First-principles data

Compound & Symmetry & Case & Theory & Remark & Result \\
\hline
Sr3Mg2CoO6 & C2 & - & PBEsol+DMFT & - & calculated E_gap 2.89 eV \\
AlNi2Mg & No. 123 & - & r2SCAN meta-GGA & - & V/N 12.5 A^3/atom \\
ZnCaSi2N4 & No. 82 & - & PET-OMAD-S+D3(BJ) (machine-learned potential) & - & formation energy -1.19 eV atom⁻¹ \\
BiBaAsB2O7 & No. 146 & - & MACE-MPA-0+D3(BJ) (machine-learned potential) & doubtful: the cell and its end members may not have kept one structure & ΔH_mix relative to BaAs2B2O7 (R32) and BaBi2B2O7 (R32) -15.45 meV atom⁻¹ \\
4H-SiC & - & - & DFT-LDA & - & minimum optical phonon frequency ω_min at the Γ point (imaginary modes negative) 191.1 cm-1 \\
Al2GaCo3 & No. 123 & - & HSEsol & - & incompressibility 219 GPa \\
NaK2Sb & No. 216 & - & PET-OMat-S (machine-learned potential) & without LO-TO splitting & top zone-centre optical mode 126 cm-1 \\
AgHg3 & No. 65 & - & DFT (PBEsol) & - & incompressibility 64 GPa \\
Sn4Cu2In & No. 166 & +1% equibiaxial strain in (11-20) & DFT (PBEsol) & - & N(E) within ~0.2 eV of EF 0.396 states/eV per atom; strain energy Es 0.987 meV atom⁻¹; mean biaxial stress (tension positive) 0.751 GPa \\
hexagonal MoP & - & - & r2SCAN meta-GGA & - & resistivity ρ at 300 K 11.1 μΩ·cm \\
YScCO & P63mc & - & HSE06 hybrid DFT & - & calculated minimum vertical band gap 2.163 eV; hole effective mass (harmonic mean over directions) 1.099 m_e; Hill-averaged shear modulus GH 71.30 GPa; Young's modulus E in the Hill approximation 183.4 GPa; stiffness matrix element C11 239.3 GPa; stiffness matrix element C12 89.20 GPa \\
ordered Mg0.75Hg0.25Te & No. 215 & - & r2SCAN meta-GGA & - & volumetric mass density 4.765 g/cm3; mean distance to the closest neighbouring atom 2.802 Å; a-axis lattice constant 6.489 Å; average Te-site bond length (4 nearest neighbors) 2.810 Å \\
AuIrSc4 & No. 123 & - & PET-OMat-S (machine-learned potential) & - & minimum optical phonon frequency ω_min at the Γ point (imaginary modes negative) 53.24 cm-1 \\
In8PdNi3 & No. 221 & - & r2SCAN meta-GGA & - & minimum optical phonon frequency ω_min at the Γ point (imaginary modes negative) 74.61 cm-1 \\
Al4ScY & No. 216 & - & r2SCAN meta-GGA & - & formation energy -0.56 eV atom⁻¹ \\
SnCu2Br6 & No. 148 & at 8 GPa & LDA+U & - & calculated minimum vertical band gap 1.079 eV \\
VP2 & No. 12 & - & r2SCAN+SOC & - & formation energy -0.66 eV atom⁻¹ \\
PdSiS4 & No. 2 & - & HSE06+D3(BJ) & - & V/N 17.5 A^3/atom \\
Pt2TiS2Se4 & No. 156 & - & GFN1-xTB (tight binding) & doubtful: it relaxed to a cell whose proportions differ from the given one's by over 8%; without LO-TO splitting & top zone-centre optical mode 272 cm-1 \\
Ti2BTe & No. 166 & - & SCAN & doubtful: it includes the strain energy of another functional's geometry & formation energy -0.61 eV atom⁻¹ \\
InY2La & No. 123 & - & r2SCAN meta-GGA & - & Debye temperature from elastic constants 220.1 K \\
Al2CaS4 & No. 166 & shear strain of +1.5% between the [1-100] and [0001] directions & PBEsol+D3(BJ) & - & minimum optical phonon frequency ω_min at the Γ point (imaginary modes negative) 44.51 cm-1 \\
CuRh2Ti & No. 123 & - & HSE06 hybrid DFT & - & N(E) within ~0.2 eV of EF 0.575 states/eV per atom; mean Fermi velocity ⟨vF⟩ 4.106 10⁵ m/s; Hill-averaged shear modulus GH 93.26 GPa; Young's modulus E in the Hill approximation 245.0 GPa; stiffness matrix element C11 316.9 GPa; stiffness matrix element C12 147.4 GPa \\
In2Sc6O & No. 225 & - & MACE-MPA-0 (machine-learned potential) & - & aggregate compressional wave velocity VP 5.385 km s⁻¹; aggregate shear-wave velocity VS 3.171 km s⁻¹; Debye temperature from elastic constants 382.7 K \\